Computed values

La₆FeAl₂ (#189) was studied in r²SCAN, where its mean Bader charge (La) equals 0.82 e, its mean Bader charge (Fe) equals -1.59 e and its mean Bader charge (Al) equals -1.65 e.

CoNi (#8) was studied in r²SCAN, where its mean Bader charge (Co) equals 0.12 e and its mean Bader charge (Ni) equals -0.12 e.

Within r²SCAN, MgPdCu₄ (#216) is found to have a mean Bader charge (Mg) of 1.62 e, a mean Bader charge (Pd) of -0.65 e and a mean Bader charge (Cu) of -0.24 e.

Within r²SCAN, Sr2LaPt (Amm2) is found to have a mean Bader charge (Sr) of 0.76 e, a mean Bader charge (La) of 0.62 e and a mean Bader charge (Pt) of -2.14 e.

Within r²SCAN, Sc₃Ti₃In₂ (#6) is found to have a mean Bader charge (Sc) of 1.24 e, a mean Bader charge (Ti) of 0.12 e and a mean Bader charge (In) of -2.04 e.

Within r2SCAN+U, CdPuF5 (C2/c) is found to have a mean Bader charge (Cd) of 1.53 e, a mean Bader charge (Pu) of 2.35 e and a mean Bader charge (F) of -0.78 e.

Within r²SCAN, TiGaSb (#129) is found to have a mean Bader charge (Ti) of 1.23 e, a mean Bader charge (Ga) of -0.38 e and a mean Bader charge (Sb) of -0.85 e.

Within r2SCAN+rVV10, C₉H₈CuN₄O₃ (#2) is found to have a mean Bader charge (Cu) of 1.22 e, a mean Bader charge (C) of 0.36 e, a mean Bader charge (O) of -1.21 e, a mean Bader charge (N) of -0.48 e and a mean Bader charge (H) of 0.14 e.

Within r2SCAN+rVV10, SrGe₂As₂ (#105) is found to have a mean Bader charge (Sr) of 1.48 e, a mean Bader charge (Ge) of 0.22 e and a mean Bader charge (As) of -0.96 e.

Within r²SCAN, Ba₂Au₇Zn (#115) is found to have a mean Bader charge (Ba) of 1.42 e, a mean Bader charge (Au) of -0.46 e and a mean Bader charge (Zn) of 0.36 e.

Within r²SCAN, PdCm₄O₇ (#2) is found to have a mean Bader charge (Pd) of 0.72 e, a mean Bader charge (Cm) of 2.08 e and a mean Bader charge (O) of -1.29 e.

Ca₂PdGa (#11) was studied in r²SCAN, where its mean Bader charge (Ca) equals 1.34 e, its mean Bader charge (Pd) equals -1.65 e and its mean Bader charge (Ga) equals -1.03 e.